Computed values

r²SCAN+U gives Cu3Mn5O12 in Im-3 a density of 5.91 g/cm³ and an energy above competing phases of 46 meV/atom.
PBE gives YAu in Cmcm, #63 a net magnetic moment of 0.00 μB per atom.
r²SCAN predicts that BaCuFeSe₃ in Ama2, #40 has a volume of 25.1 Å³ per atom.
r²SCAN predicts that Mg5Rh2Pt in P4/mmm has an energy above competing phases of 39 meV/atom and a states at Fermi level of 0.36 per eV per atom.
r²SCAN+U gives Fe2VO5F in Pmn21 a largest atomic moment of 3.91 μB, a magnetisation of 0.00 T and a lead of parallel spins over the best other order of -124.9 meV per magnetic atom.
r²SCAN+rVV10 gives YVI₆ in R3, #146 a calculated band gap of 0.50 eV.
PBE gives Rb2CuF6 in I4/mmm a largest atomic moment of 0.45 μB, a magnetisation of 0.07 T and a lead of parallel spins over the best other order of 1 meV per magnetic atom.
PBE gives Zr5CuAs3 in P63/mcm a net magnetic moment of 0.00 μB per atom.